{"compound": "CdHgS2(11-20) surface", "space_group": "R3m, #160", "system": "4.1 Å thick film", "method": "DFT-PBEsol", "theoretical band gap [eV]": 1.6}